HSE06@PBE predicts that a 2D form of ordered InTe0.5Se0.5 (P3m1, trigonal) (2 layers) has an E_vac − E_VBM of 5.5 eV.
PBEsol predicts that Cd substituting for Li in LiAuSn2 (P-3m1) (1 in 9) has a substitution energy of 0.7 eV.
PBEsol predicts that a Sb dopant on a Sn site in Cd2Se3Sn (P-3m1, trigonal) (1 in 4) has a density of electronic states g(E) within roughly 0.4 eV on either side of the Fermi level of 0.138 states/eV per atom.
r2SCAN gives a Cd dopant on an In site (next to 4 As) in ordered In0.4Ga0.6As0.8Sb0.2 (R3m, rhombohedral) (25% Cd) a lattice constant a of 4.172 Å, a lattice parameter c of 52.05 Å, a mean dopant-site bond length (CN = 4) of 2.641 Å and a change in cell volume per atom of -0.466 %.
PBEsol gives neutral H at an interstitial site in ordered Sn0.25Ge0.25Si0.5O2 (Imm2, orthorhombic) (36-atom cell, from the pure elements) a defect formation enthalpy ΔH_f of 1.9 eV.
SevenNet-0 (machine-learned potential) predicts that the (110) surface of monoclinic Nb6C5 (C2/m) (13.6 Å film) has a specific surface energy of 2.3 J/m2.
r²SCAN+rVV10 gives C3HfNbTa (P3m1, trigonal) a density of electronic states g(E) within roughly 0.4 eV on either side of the Fermi level of 0.273 states/eV per atom.
r2SCAN gives O8ScTa2Y (P2, monoclinic) a theoretical density of 7.054 g/cm^3, a mean distance to the closest neighbouring atom of 1.968 Å, a lattice constant a of 4.973 Å, a unit-cell edge length b of 5.685 Å, a lattice parameter c of 5.201 Å and a conventional unit cell angle β of 93.25 degrees.
PBEsol gives Cl2ILi3 (I4/mmm, tetragonal) a lattice constant a of 3.883 Å, a lattice parameter c of 15.96 Å, a theoretical density of 3.017 g/cm^3, a mean distance to the closest neighbouring atom of 2.508 Å and a separation of the closest pair of atoms of 2.394 Å.
PBE gives MgCdZnTe3 (P3m1) a bulk modulus B of 37 GPa.
r2SCAN gives a CaO2TeTi(11-20) slab (P3m1, trigonal) (7.3 Å film) a theoretical electronic band gap of 1.0 eV.
rev-vdW-DF2 gives a sheet of W2S3Se (Pm) (1 layer) a theoretical E_g^dir of 1.817 eV.
PBEsol+D3 gives a FMgNZn(11-20) slab (P-6m2, hexagonal) (5.3 Å film) an electron affinity χ of 3.2 eV.
PBE gives a FeSeTe(100) slab (Pmn2_1, orthorhombic) (3.7 Å film) (remark: doubtful) a theoretical electronic band gap of 0.0 eV.
TPSS gives C5Hf8 (R-3m, rhombohedral) a density of electronic states g(E) within roughly 0.4 eV on either side of the Fermi level of 0.405 states/eV per atom.
PBE predicts that AgCu2HgLa4Sb8 (I-42m, tetragonal) (remark: doubtful) has a density of electronic states g(E) within roughly 0.4 eV on either side of the Fermi level of 0.214 states/eV per atom.
PBE gives the (010) surface of HfZrO4 (P21/m) (7.2 Å film) an E_vac − E_VBM of 5.8 eV.
LDA gives a 2D form of MoSe4Ta (Cm, monoclinic) (5 layers) a workfunction of 5.8 eV.
PBE gives the (110) surface of MnFe (P4/mmm) (6.9 Å film) (remark: doubtful) a theoretical electronic band gap of 0.0 eV.
PBE gives a neutral C vacancy (site 8 of 8) in TiSiC2 (P3m1) (48-atom cell, from the pure elements) a defect formation enthalpy ΔH_f of 1.2 eV.
PBE predicts that CuPt-ordered GaP0.5As0.5 has a lattice constant a of 3.982 Å, a lattice parameter c of 19.45 Å, a theoretical density of 4.577 g/cm^3, a mean distance to the closest neighbouring atom of 2.411 Å and an average distance between Ga and its 4 nearest neighbours of 2.436 Å.
r2SCAN predicts that a neutral Zn-site vacancy (site 1 of 4) in ordered Cd0.2Zn0.8S (Cm, monoclinic) (30-atom cell) (remark: doubtful: the moment doesn't fit the electron count, so bands are partly filled on this k-mesh) has a total magnetization of the cell of 0.971 Bohr magnetons and a maximum spin magnetic moment on a single atom of 0.139 Bohr magnetons.
PW91 predicts that ZnCdSi2O6 (Cm) (remark: doubtful: it includes the strain energy of another functional's geometry) has a formation energy referenced to the C2/m phases of ZnSiO3 and CdSiO3 of 3.218 meV atom⁻¹.
PBE gives a Sn dopant on an In site in ordered Al0.75In0.25N (P-43m, cubic) (1 in 4) (remark: doubtful) a total magnetization of the cell of 0.311 Bohr magnetons and a maximum spin magnetic moment on a single atom of 0.028 Bohr magnetons.
PBE predicts that NiPdSi2 (Pmn2_1, orthorhombic) has a density of electronic states g(E) within roughly 0.2 eV on either side of the Fermi level of 0.248 states/eV per atom.
r2SCAN predicts that ordered In0.8Al0.2Sb (Cm, monoclinic) has a theoretical electronic band gap of 0.3 eV.
PBE+D3 gives an ordered In0.5Ga0.5Bi(11-20) slab (P3m1, trigonal) (9.4 Å film) an E_vac − E_VBM of 4.4 eV.
PBEsol gives Al3As4GaIn2Sb2 (C2, monoclinic) a formation energy of -0.2 eV per atom.
r²SCAN+D3(BJ) gives an anatase IrO2(110) slab (5.5 Å film) an electron affinity χ of 5.5 eV.
LDA gives a Bi dopant on a Pt site (site 2 of 2) in PtS2Se2Sn (P3m1, trigonal) (25% Bi) a theoretical energy separation between the highest filled and lowest empty states of 0.000 eV.
PBE gives an alpha-SSn(010) slab (4.0 Å film) a specific surface energy of 0.2 J/m2.
vdW-DF-C09 gives the (010) surface of TaTiO4 (Cmmm) (6.8 Å film) (remark: doubtful) a density of electronic states g(E) within roughly 0.2 eV on either side of the Fermi level of 0.372 states/eV per atom and a spin polarisation in the vicinity of the Fermi level of 61.68 %.